Calculated properties

zinc blende Al0.67Sc0.33N co-doped with 8.33% Mg and 8.33% Si on the cation sites, 0 GPa, Al24Sc16Si4Mg4N48 quasirandom supercell, single configuration / r2SCAN+rVV10 / effective coordination number of Al: 4.0 / mean bond length of Al: 1.909 Å / effective coordination number of Sc: 3.9 / mean bond length of Sc: 2.069 Å / effective coordination number of Mg: 4.0 / mean bond length of Mg: 2.071 Å
(Al, V)-codoped t-HfO2 (P42/nmc) with dopants on 9.38% and 9.38% of cation sites, respectively, 0 GPa, Hf26Al3V3O64 quasirandom supercell, single configuration / r2SCAN+rVV10 (remark: the tetragonal cell is distorted, and is tetragonal only on average) / effective coordination number of Al: 4.0 / mean bond length of Al: 1.812 Å / effective coordination number of Hf: 6.3 / mean bond length of Hf: 2.113 Å / effective coordination number of V: 4.6 / mean bond length of V: 1.796 Å